Relaxed structures from a DFT study of these cases:
- an O vacancy with added H near the interface of amorphous ZrO2 on amorphous Al2O3
- an O vacancy near the interface of amorphous ZrO2 on amorphous Al2O3

They can include metastable forms and reference structures, such as a clean host or a free molecule. Learned potentials proposed many of the starting structures, and made any amorphous part.

A periodic cell (Al52HO157Zr40, charge +3), relaxed in r2SCAN:
250
Lattice="11 0 0 0 11 0 0 0 23.5601" pbc="T T T"
O 0.675 4.496 0.122
Zr 10.991 6.54 0.132
Al 3.279 7.113 0.058
Zr 1.083 9.443 0.345
Zr 4.584 2.231 0.407
O 9.575 3.083 0.502
O 3.708 5.386 0.538
O 7.03 7.217 0.524
O 2.283 0.132 0.557
Zr 8.098 1.783 0.816
O 10.051 8.257 1.018
Zr 8.008 8.871 1.049
Zr 4.449 9.97 1.031
O 1.602 7.53 1.301
O 4.34 7.745 1.415
O 8.544 10.918 1.45
O 0.809 1.913 1.635
O 7.41 4.947 1.57
O 6.281 9.777 1.749
Zr 5.332 5.773 1.855
O 4.351 1.035 1.978
O 4.967 3.648 2.02
Zr 10.985 3.775 2.126
O 10.186 5.837 2.098
O 0.716 9.785 2.367
O 6.967 1.615 2.643
Zr 2.031 0.557 2.723
O 3.295 9.834 2.702
O 1.614 4.279 3.039
Zr 10.621 8.018 3.011
O 8.497 8.898 3.111
Zr 2.927 7.885 3.214
Zr 8.279 5.299 3.353
O 3.919 6.105 3.364
O 6.643 6.652 3.393
Zr 7.415 10.74 3.385
O 9.472 3.547 3.543
Zr 5.159 2.362 3.57
O 1.205 6.998 3.941
O 3.252 1.577 4.061
O 6.939 3.905 4.249
O 9.018 0.684 4.254
O 0.936 0.708 4.44
O 9.378 6.908 4.388
O 6.063 9.53 4.44
Zr 2.662 4.938 4.56
O 4.39 3.841 4.761
Zr 7.466 7.894 4.878
O 10.904 8.922 4.94
Zr 8.348 2.489 5.007
O 3.378 8.35 5.14
O 6.438 1.454 5.23
Zr 10.387 10.769 5.502
O 1.788 3.337 5.612
O 8.481 9.572 5.701
O 7.518 5.931 5.763
Zr 2.325 1.367 5.896
Zr 5.792 4.741 6.026
Zr 10.947 7.066 5.96
Zr 4.773 9.401 6.05
O 4.148 0.387 6.206
O 10.184 5.069 6.229
O 1.607 5.84 6.156
O 10.048 1.945 6.313
O 4.177 5.926 6.404
O 6.477 8.258 6.658
O 1.313 10.806 6.727
O 7.72 3.376 6.763
Zr 0.717 4.049 7.156
Zr 5.751 1.402 7.301
O 4.913 3.265 7.323
Zr 8.48 5.189 7.502
O 1.047 8.031 7.474
Zr 2.859 6.837 7.641
O 9.463 7.146 7.624
Zr 7.774 9.657 7.601
O 9.906 10.446 7.572
O 7.735 0.773 7.765
O 5.776 10.335 7.812
O 1.613 2.276 7.928
O 6.446 5.265 8.041
O 3.781 8.67 7.986
Zr 9.514 1.582 8.249
Zr 0.743 9.906 8.389
O 10.004 3.743 8.459
O 1.573 5.332 8.531
O 4.046 1.029 8.751
Zr 5.194 4.175 9.179
O 4.023 5.98 9.32
O 8.418 9.018 9.418
Zr 4.237 10.118 9.35
O 10.895 0.674 9.547
O 6.182 2.389 9.51
O 8.542 5.582 9.645
Zr 9.752 7.452 9.676
O 2.196 10.493 9.737
Zr 2.347 1.799 9.757
O 3.372 3.594 10.074
O 0.144 8.787 10.084
O 8.922 2.193 10.178
O 2.264 7.364 10.283
O 6.039 10.317 10.418
O 0.895 3.556 10.508
Zr 2.089 5.278 10.477
Zr 9.776 3.985 10.559
O 6.338 7.487 10.813
O 10.89 5.943 10.928
Al 7.515 6.122 11.045
Zr 4.351 7.179 10.961
Zr 6.005 1.215 11.06
O 6.044 4.915 11.058
O 3.793 9.092 11.23
O 4.006 1.201 11.358
Zr 7.494 9.196 11.438
Zr 10.134 0.858 11.484
O 8.716 7.465 11.48
Zr 1.639 9.027 11.541
O 1.448 1.394 11.675
O 8.067 0.323 11.88
O 8.344 4.724 12.101
O 3.425 5.952 12.196
O 10.309 2.775 12.251
Al 1.065 3.077 12.291
O 10.942 10.132 12.282
Al 6.7 4.055 12.442
O 6.635 2.333 12.647
Al 0.075 6.21 12.69
Al 2.93 1.165 12.829
O 1.274 7.482 12.926
O 1.062 4.765 12.966
O 6.723 9.215 13.157
O 2.156 10.453 13.309
O 2.368 2.804 13.5
Al 8.015 1.351 13.551
O 9.754 0.779 13.779
O 9.715 6.082 13.847
Al 2.846 6.599 13.809
O 4.285 0.637 13.909
O 6.718 4.809 14.009
Al 0.324 10.717 14.026
Al 8.513 4.68 14.229
O 3.556 8.219 14.157
O 8.626 2.903 14.36
Al 3.534 10.015 14.443
H 9.88 6.659 14.643
O 6.979 0.457 14.689
O 4.417 5.942 14.701
Al 1.628 4.052 14.774
Al 6.792 9.547 14.861
O 0.807 1.24 15.001
Al 10.201 2.177 15.001
Al 5.431 1.22 15.085
O 1.967 5.821 15.206
O 6.615 7.584 15.248
O 10.86 3.884 15.348
Al 5.492 4.723 15.285
Al 4.846 7.613 15.298
O 10.819 9.697 15.357
O 5.299 2.962 15.485
O 5.083 9.623 15.501
O 8.244 9.292 15.85
O 2.894 10.745 15.939
O 8.427 5.239 15.979
O 2.376 3.162 16.146
Al 2.105 1.321 16.21
Al 8.112 7.502 16.206
O 9.928 7.151 16.253
O 9.601 1.317 16.446
Al 9.317 10.519 16.525
Al 10.243 5.162 16.581
Al 0.037 8.52 16.647
O 5.159 0.918 16.875
Al 2.236 6.275 16.97
O 4.231 7.462 16.957
O 5.854 4.906 17.087
Al 4.29 10.325 17.116
Al 5.488 2.616 17.281
O 1.585 7.949 17.305
Al 7.657 4.696 17.542
O 0.672 5.55 17.507
O 7.235 2.884 17.558
O 8.012 0.056 17.822
Al 8.527 1.728 17.762
O 7.357 7.203 17.783
O 10.327 9.752 17.784
O 2.445 1.529 17.917
Al 2.505 3.373 17.946
O 3.16 5.175 18.032
Al 5.596 7.73 18.049
O 9.546 4.362 18.07
O 5.59 9.502 18.169
O 3.005 10.091 18.395
O 4.372 3.163 18.571
Al 4.856 5.035 18.641
Al 2.136 8.668 18.842
Al 6.995 10.225 18.956
O 1.115 3.561 19.087
Al 0.121 5.083 19.206
O 9.126 2.083 19.349
O 7.612 5.121 19.286
O 5.286 6.633 19.376
Al 10.661 10.39 19.411
Al 2.622 0.514 19.457
Al 8.009 6.939 19.515
O 9.749 6.828 19.64
O 0.806 0.653 19.731
Al 8.795 3.847 19.802
O 7.682 8.827 19.755
O 0.667 9 19.798
O 1.127 6.252 20.14
O 3.026 7.935 20.154
O 6.665 0.451 20.258
O 2.69 2.027 20.447
Al 0.929 2.339 20.364
O 5.298 4.448 20.422
Al 3.929 3.225 20.578
Al 0.014 7.565 20.576
O 9.402 10.786 20.558
Al 8.234 1.294 20.73
O 10.251 4.252 20.727
O 3.69 10.652 20.77
Al 2.671 6.32 21.003
O 7.819 3.055 21.09
Al 5.672 6.08 21.183
O 7.241 6.934 21.22
O 2.941 4.534 21.338
Al 5.231 0.29 21.433
Al 7.198 8.671 21.444
Al 3.912 8.895 21.38
O 5.021 2.229 21.586
O 5.618 9.367 21.677
Al 6.336 3.453 21.852
O 4.283 6.954 21.942
O 0.381 2.397 22.077
O 0.045 8.075 22.283
Al 9.482 10.611 22.309
O 8.41 0.987 22.5
Al 10.293 3.839 22.535
O 6.302 5.055 22.604
O 8.36 9.279 22.609
O 1.911 6.351 22.659
O 9.36 5.49 22.926
O 3.068 8.91 23.045
Al 2.442 4.533 23.103
O 0.014 10.944 23.064
O 5.059 0.342 23.212
O 2.705 2.758 23.419
Al 1.216 1.512 23.457
O 6.534 2.687 23.516
Al 7.691 5.689 23.494

A periodic cell (Al52HO157Zr40, charge +3), relaxed in r2SCAN:
250
Lattice="11 0 0 0 11 0 0 0 23.5601" pbc="T T T"
O 0.676 4.491 0.125
Zr 10.989 6.536 0.129
Al 3.262 7.109 0.069
Zr 1.084 9.438 0.348
Zr 4.589 2.227 0.406
O 9.58 3.077 0.505
O 3.699 5.382 0.542
O 7.039 7.228 0.504
O 2.284 0.126 0.562
Zr 8.107 1.773 0.824
O 10.061 8.258 1.018
Zr 4.455 9.963 1.037
Zr 8.013 8.878 1.053
O 1.616 7.519 1.29
O 4.342 7.74 1.416
O 8.555 10.912 1.45
O 0.816 1.911 1.639
O 7.408 4.954 1.564
O 6.287 9.78 1.757
Zr 5.326 5.768 1.853
O 4.348 1.034 1.977
O 4.968 3.642 2.014
Zr 10.991 3.775 2.129
O 10.186 5.838 2.096
O 0.727 9.773 2.373
O 6.968 1.602 2.644
Zr 2.039 0.551 2.727
O 3.303 9.829 2.708
O 1.613 4.28 3.049
Zr 10.618 8.012 3.015
O 8.496 8.893 3.112
Zr 2.929 7.882 3.22
Zr 8.273 5.297 3.349
O 3.918 6.099 3.367
O 6.639 6.656 3.383
Zr 7.417 10.731 3.413
O 9.47 3.553 3.542
Zr 5.164 2.355 3.564
O 1.204 7.002 3.942
O 3.266 1.557 4.071
O 9.036 0.699 4.225
O 6.928 3.894 4.236
O 0.94 0.714 4.437
O 9.371 6.903 4.387
O 6.044 9.511 4.438
Zr 2.662 4.938 4.575
O 4.383 3.827 4.759
Zr 7.46 7.889 4.87
O 10.885 8.921 4.944
Zr 8.346 2.486 4.997
O 3.374 8.342 5.149
O 6.445 1.425 5.222
Zr 10.384 10.779 5.492
O 1.782 3.336 5.62
O 7.502 5.923 5.743
O 8.445 9.619 5.667
Zr 2.328 1.368 5.899
Zr 5.78 4.728 6.021
Zr 10.935 7.071 5.967
Zr 4.772 9.386 6.062
O 4.147 0.376 6.235
O 10.178 5.076 6.235
O 1.593 5.838 6.164
O 10.035 1.938 6.306
O 4.155 5.905 6.398
O 7.7 3.377 6.747
O 6.486 8.248 6.658
O 1.311 10.806 6.721
Zr 0.711 4.048 7.169
Zr 5.754 1.386 7.3
O 4.904 3.241 7.321
Zr 8.468 5.191 7.479
O 1.036 8.029 7.482
Zr 2.839 6.828 7.648
O 9.434 7.188 7.596
Zr 7.785 9.649 7.593
O 9.905 10.439 7.557
O 7.729 0.769 7.781
O 5.785 10.317 7.824
O 1.63 2.272 7.931
O 6.425 5.26 8.03
O 3.78 8.657 7.992
Zr 9.516 1.57 8.251
O 9.984 3.732 8.445
Zr 0.748 9.912 8.389
O 1.545 5.33 8.549
O 4.098 1.036 8.799
Zr 5.16 4.174 9.166
O 4 5.975 9.288
O 8.435 9.055 9.431
Zr 4.24 10.105 9.362
O 10.905 0.659 9.537
O 6.203 2.446 9.559
O 8.538 5.612 9.58
Zr 9.757 7.452 9.668
O 2.209 10.502 9.725
Zr 2.347 1.804 9.769
O 3.351 3.604 10.091
O 0.148 8.79 10.084
O 8.943 2.166 10.173
O 2.251 7.356 10.271
O 0.878 3.539 10.505
Zr 9.754 3.996 10.546
Zr 2.039 5.286 10.52
O 6.025 10.328 10.456
O 6.332 7.533 10.768
O 10.869 5.937 10.945
Zr 4.353 7.149 10.921
Al 7.488 6.129 10.969
Zr 5.975 1.238 11.068
O 5.95 5 11.061
O 3.783 9.066 11.235
O 3.977 1.219 11.379
O 8.69 7.46 11.441
Zr 7.504 9.205 11.421
Zr 10.148 0.864 11.476
Zr 1.623 8.989 11.552
O 1.417 1.385 11.68
O 8.039 0.349 11.899
O 8.27 4.684 11.932
O 3.427 5.966 12.193
O 10.287 2.785 12.253
Al 1.045 3.079 12.296
O 10.924 10.12 12.289
Al 6.669 4.1 12.407
O 6.597 2.378 12.657
Al 2.897 1.148 12.833
Al 10.997 6.181 12.773
O 1.115 4.772 12.943
O 1.26 7.457 12.921
O 6.798 9.121 13.202
O 2.142 10.447 13.32
Al 8.032 1.419 13.514
O 2.339 2.768 13.517
O 9.755 0.793 13.774
O 9.684 5.958 13.835
Al 2.808 6.596 13.79
O 4.293 0.61 13.894
O 6.754 4.875 13.982
Al 0.294 10.698 14.035
O 3.513 8.222 14.186
Al 8.575 4.698 14.25
H 6.795 6.841 14.32
O 8.625 2.92 14.379
Al 3.528 10.008 14.43
O 6.977 0.531 14.659
O 4.443 5.975 14.677
Al 1.633 4.032 14.781
Al 6.835 9.734 14.812
O 0.803 1.195 15.036
Al 5.414 1.29 15.036
Al 10.207 2.167 15.021
O 2 5.795 15.211
O 6.661 7.309 15.158
Al 5.514 4.755 15.278
Al 4.805 7.641 15.308
O 5.299 3.005 15.448
O 10.882 3.852 15.37
O 10.773 9.673 15.368
O 5.164 9.544 15.482
O 8.179 9.228 15.833
O 2.938 10.726 15.939
O 8.41 5.291 16.006
O 2.406 3.137 16.145
Al 2.116 1.3 16.22
Al 8.219 7.41 16.207
O 9.576 1.271 16.428
Al 10.26 5.237 16.536
O 9.966 7.15 16.45
Al 9.306 10.465 16.517
Al 0.061 8.513 16.678
O 5.164 0.937 16.814
Al 2.229 6.245 16.974
O 4.299 7.476 16.971
O 5.865 4.877 17.086
Al 4.308 10.341 17.127
Al 5.494 2.642 17.254
O 1.625 7.935 17.303
O 7.247 2.863 17.526
Al 7.683 4.664 17.537
O 0.704 5.503 17.497
Al 8.523 1.693 17.749
O 7.331 7.241 17.745
O 7.999 0.022 17.805
O 10.338 9.762 17.791
O 2.465 1.51 17.924
Al 2.525 3.36 17.945
O 3.188 5.174 18.028
O 9.564 4.369 18.055
Al 5.611 7.766 18.102
O 5.582 9.538 18.193
O 3.011 10.085 18.394
O 4.387 3.154 18.566
Al 4.88 5.036 18.646
Al 2.151 8.658 18.847
Al 7.003 10.226 18.978
O 1.14 3.543 19.09
Al 0.134 5.054 19.184
O 9.113 2.075 19.333
O 7.613 5.117 19.265
O 5.305 6.634 19.393
Al 10.675 10.386 19.418
Al 2.633 0.503 19.468
Al 7.999 6.934 19.501
O 0.818 0.647 19.745
O 9.732 6.833 19.655
Al 8.808 3.846 19.79
O 7.654 8.808 19.762
O 0.676 8.989 19.794
O 1.128 6.242 20.121
O 3.039 7.923 20.155
O 6.673 0.453 20.268
Al 0.949 2.334 20.375
O 5.307 4.444 20.421
O 2.708 2.016 20.455
Al 3.942 3.22 20.579
Al 0.012 7.553 20.571
O 9.402 10.779 20.552
Al 8.242 1.299 20.733
O 10.266 4.235 20.717
O 3.7 10.639 20.773
Al 2.668 6.31 21
O 7.834 3.063 21.09
Al 5.67 6.071 21.199
O 7.248 6.911 21.226
O 2.948 4.526 21.336
Al 5.238 0.281 21.44
Al 3.918 8.881 21.392
Al 7.2 8.647 21.463
O 5.033 2.225 21.589
O 5.625 9.357 21.688
Al 6.349 3.445 21.86
O 4.281 6.948 21.95
O 0.389 2.392 22.082
O 0.046 8.067 22.278
Al 9.487 10.606 22.306
O 8.423 0.988 22.499
Al 10.295 3.832 22.536
O 6.293 5.045 22.616
O 8.368 9.276 22.608
O 1.906 6.341 22.65
O 9.361 5.48 22.92
O 3.067 8.905 23.047
Al 2.442 4.527 23.102
O 0.02 10.938 23.06
O 5.061 0.335 23.215
O 2.71 2.752 23.418
Al 1.221 1.506 23.463
O 6.544 2.675 23.519
Al 7.692 5.693 23.486

A periodic cell (Al52HO157Zr40, charge +3), relaxed in r2SCAN:
250
Lattice="11 0 0 0 11 0 0 0 23.5601" pbc="T T T"
O 0.682 4.497 0.124
Zr -0.001 6.54 0.136
Al 3.296 7.111 0.05
Zr 1.087 9.442 0.34
Zr 4.588 2.232 0.404
O 9.582 3.084 0.504
O 3.719 5.383 0.535
O 7.034 7.219 0.527
O 2.289 0.13 0.556
Zr 8.102 1.787 0.816
O 10.049 8.254 1.017
Zr 8.011 8.873 1.047
Zr 4.451 9.971 1.03
O 1.597 7.533 1.311
O 4.344 7.742 1.415
O 8.545 10.92 1.449
O 0.816 1.911 1.638
O 7.417 4.946 1.565
O 6.283 9.777 1.75
Zr 5.34 5.769 1.853
O 4.355 1.033 1.977
O 4.971 3.644 2.02
Zr 10.992 3.774 2.125
O 10.19 5.832 2.1
O 0.713 9.791 2.363
O 6.975 1.616 2.646
Zr 2.032 0.551 2.725
O 3.296 9.828 2.702
O 1.622 4.28 3.036
Zr 10.626 8.023 3.006
O 8.5 8.901 3.111
Zr 2.933 7.878 3.211
Zr 8.288 5.299 3.346
O 3.926 6.098 3.362
O 6.651 6.65 3.388
Zr 7.416 10.738 3.384
O 9.477 3.544 3.541
Zr 5.162 2.353 3.564
O 1.206 7.003 3.943
O 3.26 1.561 4.066
O 6.942 3.902 4.242
O 9.022 0.68 4.252
O 0.94 0.702 4.444
O 9.381 6.91 4.385
O 6.066 9.523 4.44
Zr 2.673 4.928 4.559
O 4.394 3.827 4.759
Zr 7.471 7.893 4.872
O 10.905 8.924 4.938
Zr 8.349 2.485 4.999
O 3.386 8.335 5.142
O 6.438 1.444 5.228
Zr 10.388 10.768 5.504
O 1.787 3.325 5.606
O 8.48 9.573 5.705
O 7.515 5.932 5.759
Zr 2.33 1.36 5.899
Zr 10.955 7.065 5.95
Zr 5.799 4.723 6.019
O 1.607 5.828 6.144
Zr 4.779 9.388 6.052
O 4.152 0.373 6.216
O 10.18 5.072 6.22
O 10.047 1.944 6.31
O 4.175 5.905 6.393
O 7.71 3.379 6.748
O 6.486 8.249 6.659
O 1.311 10.805 6.736
Zr 0.707 4.037 7.143
Zr 5.755 1.384 7.298
O 4.907 3.241 7.314
Zr 8.48 5.19 7.483
O 1.062 8.028 7.457
Zr 2.86 6.828 7.622
O 9.479 7.162 7.63
Zr 7.783 9.642 7.607
O 9.909 10.434 7.578
O 7.739 0.763 7.768
O 5.784 10.319 7.817
O 1.614 2.275 7.928
O 6.436 5.251 8.038
O 3.785 8.655 7.976
Zr 9.526 1.566 8.25
O 9.992 3.735 8.448
Zr 0.746 9.888 8.39
O 1.544 5.333 8.517
O 4.057 1.015 8.771
Zr 5.165 4.161 9.161
O 3.997 5.967 9.298
Zr 4.237 10.096 9.35
O 8.424 9.009 9.445
O 10.917 0.667 9.546
O 6.184 2.409 9.533
O 8.535 5.606 9.594
Zr 9.743 7.439 9.685
O 2.199 10.475 9.739
Zr 2.329 1.779 9.763
O 3.349 3.583 10.051
O 0.141 8.768 10.085
O 8.935 2.164 10.168
O 2.261 7.359 10.281
O 6.022 10.327 10.427
O 0.884 3.553 10.523
Zr 9.751 3.978 10.549
Zr 2.071 5.267 10.451
O 6.314 7.505 10.722
O 10.879 5.943 10.945
Al 7.446 6.098 10.956
Zr 4.337 7.149 10.951
Zr 5.969 1.225 11.069
O 5.948 4.953 11.071
O 3.796 9.071 11.232
O 3.974 1.214 11.366
Zr 7.457 9.198 11.433
Zr 10.134 0.85 11.486
O 8.649 7.416 11.527
Zr 1.64 9.015 11.546
O 1.422 1.385 11.687
O 8.05 0.319 11.884
O 8.272 4.666 11.934
O 3.394 5.931 12.191
O 10.286 2.772 12.253
Al 1.044 3.071 12.302
O 10.936 10.117 12.284
Al 6.679 4.063 12.425
O 6.609 2.338 12.652
Al 0.095 6.193 12.718
Al 2.912 1.166 12.842
O 1.279 7.476 12.932
O 1.032 4.747 13.014
H 8.985 6.662 13.118
O 6.722 9.189 13.165
O 2.15 10.45 13.317
Al 8.003 1.333 13.54
O 2.355 2.802 13.504
O 9.566 6.08 13.669
O 9.75 0.772 13.775
Al 2.863 6.596 13.81
O 4.285 0.634 13.904
O 6.764 4.814 13.999
Al 0.317 10.709 14.031
O 3.564 8.219 14.154
Al 8.537 4.634 14.321
O 8.602 2.872 14.373
Al 3.534 10.015 14.447
O 6.972 0.445 14.683
O 4.448 5.945 14.674
Al 1.599 4.072 14.778
Al 6.799 9.537 14.874
O 0.796 1.248 15.001
Al 10.191 2.177 15.001
Al 5.433 1.226 15.076
O 1.994 5.826 15.209
O 10.787 3.951 15.31
Al 5.521 4.733 15.275
Al 4.859 7.615 15.293
O 6.63 7.583 15.258
O 10.825 9.698 15.372
O 5.307 2.973 15.474
O 5.083 9.618 15.506
O 8.257 9.287 15.852
O 2.898 10.759 15.938
O 8.418 5.278 16
O 2.327 3.172 16.15
Al 2.094 1.327 16.215
Al 8.149 7.483 16.207
O 9.605 1.321 16.45
O 9.934 7.157 16.396
Al 9.327 10.518 16.528
Al 10.246 5.274 16.597
Al 0.041 8.521 16.673
O 5.169 0.929 16.867
O 4.233 7.44 16.948
Al 2.27 6.289 16.975
O 5.861 4.906 17.086
Al 4.295 10.338 17.115
Al 5.502 2.631 17.273
O 1.601 7.957 17.315
O 0.716 5.537 17.507
O 7.25 2.901 17.55
Al 7.665 4.72 17.562
O 8.011 0.061 17.818
Al 8.528 1.731 17.761
O 7.357 7.196 17.785
O 10.343 9.779 17.795
O 2.455 1.538 17.918
Al 2.502 3.385 17.945
O 3.176 5.173 18.039
Al 5.601 7.725 18.041
O 9.561 4.413 18.082
O 5.59 9.499 18.162
O 3.013 10.101 18.396
O 4.385 3.162 18.57
Al 4.867 5.033 18.644
Al 2.143 8.679 18.849
Al 6.994 10.229 18.951
O 1.123 3.561 19.097
Al 0.136 5.083 19.2
O 9.128 2.097 19.344
O 7.611 5.127 19.306
O 5.288 6.635 19.376
Al 10.672 10.401 19.421
Al 2.631 0.523 19.458
Al 8.014 6.951 19.517
O 0.818 0.661 19.739
O 9.748 6.843 19.668
Al 8.807 3.86 19.809
O 7.684 8.837 19.754
O 0.676 9.009 19.809
O 1.132 6.257 20.143
O 3.033 7.939 20.158
O 6.67 0.456 20.256
Al 0.94 2.344 20.373
O 5.306 4.45 20.425
O 2.701 2.03 20.454
Al 3.939 3.228 20.575
Al 0.023 7.572 20.584
O 9.409 10.8 20.563
Al 8.24 1.302 20.728
O 10.264 4.254 20.733
O 3.696 10.657 20.772
Al 2.677 6.322 21.001
O 7.832 3.062 21.097
Al 5.68 6.084 21.18
O 7.244 6.945 21.224
O 2.949 4.536 21.338
Al 5.239 0.294 21.433
Al 7.204 8.681 21.443
Al 3.919 8.901 21.381
O 5.029 2.232 21.589
O 5.624 9.373 21.681
Al 6.344 3.458 21.853
O 4.291 6.957 21.942
O 0.388 2.397 22.083
O 0.063 8.082 22.293
Al 9.484 10.62 22.313
O 8.408 0.992 22.501
Al 10.3 3.841 22.537
O 6.309 5.06 22.603
O 8.367 9.283 22.609
O 1.921 6.352 22.662
O 9.367 5.494 22.928
O 3.075 8.91 23.047
Al 2.449 4.534 23.102
O 0.017 10.948 23.069
O 5.065 0.344 23.213
O 2.71 2.758 23.421
Al 1.222 1.511 23.46
O 6.539 2.692 23.519
Al 7.698 5.695 23.491
